crystal	functional	remark	forward barrier height from the neighbouring reactant-side minimum to the transition state [eV]	reverse activation barrier from the local minimum immediately after the transition state [eV]
HN(CH3)2(ads) → N(CH3)2(ads) + H(ads) on the Ru(0001) surface	non-spin-polarized r²SCAN+rVV10//rev-vdW-DF2 in VASP	the same calculation in rev-vdW-DF2 missed its lab check; these minima needn't be the lowest	1.186	0.888